Simulation summary

Q: What does r²SCAN give for Y4ZnSe2S [P2/m]?
A: The enthalpy of formation is -1.7 eV per atom.

Task: estimate the r²SCAN result for SrCu3O4 [P4/mmm].
Answer: enthalpy of formation -1.3 eV per atom

Task: estimate the r²SCAN result for WPt6Au [P4/mmm].
Answer: enthalpy of formation -0.2 eV per atom

Task: estimate the r²SCAN result for RbF4 [P1, No. 1].
Answer: enthalpy of formation -1.2 eV per atom

Task: estimate the r²SCAN result for Ni2YbH6 [P6/mmm, No. 191].
Answer: enthalpy of formation -0.4 eV per atom

Task: estimate the r²SCAN result for InLa3Li3Si2 [P-62m, No. 189].
Answer: enthalpy of formation -0.6 eV per atom

Q: What does r2SCAN+rVV10 give for AuInTe2 [P-1]?
A: The enthalpy of formation is -0.2 eV per atom.

Q: What does r2SCAN+U give for NpMgBa2O6 [Fm-3m, No. 225]?
A: The enthalpy of formation is -3.2 eV per atom.
Experimentally, it has a formation enthalpy of -3096.9 kJ/mol (298.15 K).